Computed values

[r²SCAN] rutile SnO₂, zirconium-on-tin substitution, in its lowest form at each charge (remark: not checked against measurements): relaxation volume of the defect with charge 0 = 2.7 Å³, slope of the defect formation energy versus biaxial strain in the (001) plane (tensile positive) for charge state 0 = -36 meV/%, dE_f/dε (uniaxial stress ∥ [100], tensile ε > 0, q = 0) = -7 meV/%
[HSE] HfO2 [Pca21], Ta on Hf's site next to interstitial H, in its lowest form at each charge (remark: the pair may not be bound; not checked against measurements): relaxation volume ΔV_rel of the +2 charge state, Fermi energy at the valence band edge = -1.2 Å³, relaxation volume at charge +2, Fermi level at the bottom of the conduction band = 1.6 Å³, change in formation energy per unit tensile biaxial strain in the (001) plane for charge state +2 with the Fermi level at the valence band maximum = 20 meV/%, slope of defect formation energy vs. tensile strain, uniaxial stress along [100], charge +2, Fermi level at the valence band edge = -45 meV/%
[DD-r2SCAN] baddeleyite (ZrO₂), oxygen vacancy adjacent to a tantalum-on-zirconium substitution, in its lowest form at each charge (remark: not checked against measurements): relaxation volume of the defect with charge 0 = -4.6 Å³
[r²SCAN] zinc-blende GaAs [F4̄3m], interstitial tantalum, in its lowest form at each charge: relaxation volume of the defect with charge 0 = 13.7 Å³, slope of the defect formation energy versus biaxial strain in the (001) plane (tensile positive) for charge state 0 = -71 meV/%, dE_f/dε for uniaxial stress ∥ [110] (ε > 0 in tension, q = 0, min. over orientations) = -50 meV/%, strain derivative of the defect formation energy for uniaxial stress along [110] (tensile strain positive), charge state 0, maximum over defect orientations = -20 meV/%
[r²SCAN] cubic Y₂O₃, silicon-on-yttrium substitution adjacent to a calcium-on-yttrium substitution, in its lowest form at each charge (remark: not checked against measurements): relaxation volume of the defect with charge 0 = -10.4 Å³, min. slope of formation energy vs. (001) biaxial tensile strain across orientational variants of the defect, charge 0 = 40 meV/%, maximum dE_f/dε over defect orientations for biaxial tensile strain in the (001) plane, charge state 0 = 129 meV/%, dE_f/dε for uniaxial stress ∥ [110] (ε > 0 in tension, q = 0, min. over orientations) = 0 meV/%, strain derivative of the defect formation energy for uniaxial stress along [110] (tensile strain positive), charge state 0, maximum over defect orientations = 54 meV/%
[HSE] beta-Ga₂O₃ [C2/m], chlorine-on-oxygen substitution adjacent to a calcium-on-gallium substitution, in its lowest form at each charge (remark: not checked against measurements): relaxation volume ΔV_rel of the +1 charge state, Fermi energy at the valence band edge = 23.3 Å³, relaxation volume at charge +1, Fermi level at the bottom of the conduction band = 30.7 Å³
[HSEsol] β-Si₃N₄, magnesium-on-silicon substitution adjacent to an aluminum-on-silicon substitution, in its lowest form at each charge (remark: the pair may not be bound; not checked against measurements): relaxation volume ΔV_rel of the -2 charge state, Fermi energy at the valence band edge = 14.3 Å³, relaxation volume at charge -2, Fermi level at the bottom of the conduction band = 10.1 Å³
[DD-r2SCAN] CaF2 [Fm-3m], interstitial S, in the lowest form on its migration path (remark: a rival form or path lies close; not checked against measurements): relaxation volume ΔV_rel of the +2 charge state, Fermi energy at the valence band edge = 28.2 Å³, relaxation volume at charge +2, Fermi level at the bottom of the conduction band = 51.0 Å³
[HSE] cubic ZnTe, titanium-on-zinc substitution, in its lowest form at each charge (remark: not checked against measurements): relaxation volume of the defect with charge 0 = 11.1 Å³, slope of the defect formation energy versus biaxial strain in the (001) plane (tensile positive) for charge state 0 = -30 meV/%, dE_f/dε (uniaxial stress ∥ [110], tensile ε > 0, q = 0) = -15 meV/%
[r²SCAN] cubic Mo3 Si1 [Pm3̄n], V_Si–Cl complex, Cl next to 12 Mo (remark: rough, from a coarse k-mesh): defect relaxation volume = 4.5 Å³
[DD-r2SCAN] 4H-SiC [P6₃mc], silicon vacancy adjacent to a boron-on-silicon substitution, in its lowest form at each charge (remark: the spin is unsure; the pair may not be bound; not checked against measurements): relaxation volume ΔV_rel of the -3 charge state, Fermi energy at the valence band edge = -1.6 Å³, relaxation volume at charge -3, Fermi level at the bottom of the conduction band = -3.1 Å³, change in formation energy per unit tensile biaxial strain in the (001) plane for charge state -3 with the Fermi level at the valence band maximum = 157 meV/%, dE_f/dε for uniaxial stress ∥ [100] (ε > 0 in tension, q = -3, EF = E_VBM, min. over orientations) = 32 meV/%, formation energy change per unit tensile strain under [100] uniaxial stress, highest value over orientations, q = -3, EF at the valence band maximum = 87 meV/%
[r²SCAN] hexagonal Si2 Ta1 [P6₂22], tantalum vacancy adjacent to interstitial hydrogen: Ω_rel (supercell size: 243 sites) = -2.5 Å³, d_min(defect–Si) = 1.77 Å, H defect to vacant-site-center distance = 1.69 Å, net atomic charge of the H defect atom from Bader analysis = -0.55 e
[r²SCAN] tetragonal N5 Ta4 [I4/m], interstitial hydrogen, another low site, H next to 1 N, 1.22 Å from the nearest ideal N site (remark: rough, from a coarse k-mesh): defect relaxation volume = 2.7 Å³
[DD-r2SCAN] diamond cubic Si [Fd3̄m], interstitial lithium adjacent to substitutional platinum, in its lowest form at each charge (remark: the spin is unsure): relaxation volume ΔV_rel of the +1 charge state, Fermi energy at the valence band edge = 3.9 Å³, relaxation volume at charge +1, Fermi level at the bottom of the conduction band = 1.2 Å³, min. slope of formation energy vs. (001) biaxial tensile strain across orientational variants of the defect, q = +1, EF = VBM = -110 meV/%, largest (most positive) strain derivative of the formation energy among defect orientations, (001) biaxial tension, charge state +1, Fermi level at the valence band maximum = 9 meV/%, dE_f/dε for uniaxial stress ∥ [110] (ε > 0 in tension, q = +1, EF = E_VBM, min. over orientations) = -134 meV/%, formation energy change per unit tensile strain under [110] uniaxial stress, highest value over orientations, q = +1, EF at the valence band maximum = 31 meV/%
[r²SCAN] Si2N2O [Cmc21], Sc on Si's site, in its lowest form at each charge (remark: not checked against measurements): relaxation volume ΔV_rel of the +1 charge state, Fermi energy at the valence band edge = 11.5 Å³, relaxation volume at charge +1, Fermi level at the bottom of the conduction band = 22.1 Å³
[r²SCAN] cubic Al1 Ru1 [Pm3̄m], V_Ru–Br complex, Br next to 8 Al and 6 Ru (remark: rough, from a coarse k-mesh): defect relaxation volume = 9.6 Å³
[HSE] Hf1 O4 Zr1 [Pc], tantalum-on-hafnium substitution adjacent to a carbon-on-oxygen substitution, an ordered alloy, in its lowest form at each charge (remark: not checked against measurements): relaxation volume ΔV_rel of the -3 charge state, Fermi energy at the valence band edge = 10.0 Å³, relaxation volume at charge -3, Fermi level at the bottom of the conduction band = 4.8 Å³, change in formation energy per unit tensile biaxial strain in the (001) plane for charge state -3 with the Fermi level at the valence band maximum = -120 meV/%, slope of defect formation energy vs. tensile strain, uniaxial stress along [100], charge -3, Fermi level at the valence band edge = 8 meV/%
[HSE] bixbyite In2O3 [Ia-3], Zr on In's site next to interstitial O, in its lowest form at each charge (remark: not checked against measurements): relaxation volume ΔV_rel of the -1 charge state, Fermi energy at the valence band edge = 7.1 Å³, relaxation volume at charge -1, Fermi level at the bottom of the conduction band = 1.2 Å³, min. slope of formation energy vs. (001) biaxial tensile strain across orientational variants of the defect, q = -1, EF = VBM = -83 meV/%, largest (most positive) strain derivative of the formation energy among defect orientations, (001) biaxial tension, charge state -1, Fermi level at the valence band maximum = -73 meV/%, dE_f/dε for uniaxial stress ∥ [110] (ε > 0 in tension, q = -1, EF = E_VBM, min. over orientations) = -53 meV/%, formation energy change per unit tensile strain under [110] uniaxial stress, highest value over orientations, q = -1, EF at the valence band maximum = 1 meV/%
[HSE] diamond (C), substitutional nitrogen adjacent to substitutional beryllium, in its lowest form at each charge: relaxation volume ΔV_rel of the -1 charge state, Fermi energy at the valence band edge = 3.0 Å³, relaxation volume at charge -1, Fermi level at the bottom of the conduction band = 2.1 Å³, change in formation energy per unit tensile biaxial strain in the (001) plane for charge state -1 with the Fermi level at the valence band maximum = -153 meV/%, dE_f/dε for uniaxial stress ∥ [110] (ε > 0 in tension, q = -1, EF = E_VBM, min. over orientations) = -80 meV/%, formation energy change per unit tensile strain under [110] uniaxial stress, highest value over orientations, q = -1, EF at the valence band maximum = -71 meV/%
[HSE] MgO [Fm-3m], S on O's site next to a vacancy of O, in the lowest form on its migration path (remark: a rival form or path lies close; not checked against measurements): relaxation volume of the defect with charge 0 = 18.9 Å³
[r²SCAN] tetragonal Si2 W1 [I4/mmm], V_Si–He complex, He next to 9 Si and 5 W (remark: rough, from a coarse k-mesh): defect relaxation volume = 1.4 Å³
[r²SCAN] tetragonal Hf1 O4 Si1 [I4₁/amd], titanium-on-hafnium substitution adjacent to a fluorine-on-oxygen substitution, in its lowest form at each charge (remark: not checked against measurements): relaxation volume ΔV_rel of the -1 charge state, Fermi energy at the valence band edge = 5.4 Å³, relaxation volume at charge -1, Fermi level at the bottom of the conduction band = 1.5 Å³
[HSE] wurtzite AlN, titanium-on-aluminum substitution adjacent to a magnesium-on-aluminum substitution, in its lowest form at each charge (remark: not checked against measurements): relaxation volume ΔV_rel of the +1 charge state, Fermi energy at the valence band edge = 7.9 Å³, relaxation volume at charge +1, Fermi level at the bottom of the conduction band = 14.9 Å³, change in formation energy per unit tensile biaxial strain in the (001) plane for charge state +1 with the Fermi level at the valence band maximum = -152 meV/%, dE_f/dε for uniaxial stress ∥ [100] (ε > 0 in tension, q = +1, EF = E_VBM, min. over orientations) = -55 meV/%, formation energy change per unit tensile strain under [100] uniaxial stress, highest value over orientations, q = +1, EF at the valence band maximum = -53 meV/%
[HSE] Ge-I, substitutional carbon adjacent to substitutional bismuth, in its lowest form at each charge: relaxation volume ΔV_rel of the -1 charge state, Fermi energy at the valence band edge = -5.1 Å³, relaxation volume at charge -1, Fermi level at the bottom of the conduction band = -13.2 Å³, change in formation energy per unit tensile biaxial strain in the (001) plane for charge state -1 with the Fermi level at the valence band maximum = 30 meV/%, dE_f/dε for uniaxial stress ∥ [110] (ε > 0 in tension, q = -1, EF = E_VBM, min. over orientations) = -37 meV/%, formation energy change per unit tensile strain under [110] uniaxial stress, highest value over orientations, q = -1, EF at the valence band maximum = 66 meV/%